Computed values

N_O defect near the interface between amorphous Al2O3 and the amorphous InGaZn4O7 beneath it (z = 1.0 Å into a-InGaZn4O7 (z = 0 at interface 1), bonding neighbors: 1 Al, 2 Ga, 1 Zn) was studied in HSE06 hybrid DFT (remark: one site in one model), where its net magnetic moment (spin only) in charge state -1 equals 0.00 μB, its closest-neighbor bond length of the N atom, to Ga, charge state -1 equals 1.899 Å and its atomic charge of N in the intrinsic atomic orbital basis, charge state -1 equals -1.09 e.